Computed values

When the band of the O-H stretch of weakly hydrogen-bonded OH bonded to Si (one mode per cell) at the reacting site after the step O-H* + O-Hf(NEtMe)3* → (O)2Hf(NEtMe)2* + HNEtMe (earlier: Hf(NEtMe)4 binds at O-H and loses NEtMe as HNEtMe) on a-SiO₂ surface at a coverage of 4.1 OH/nm² (A_cell = 1.5 nm²) is calculated with DFT (PBEsol) (remark: not checked against measurements; one small patch, and a learned potential made the glass; the product may have lower forms; rough, from few k-points), the total in-plane IR intensity per cell (both components added) is 340 km/mol.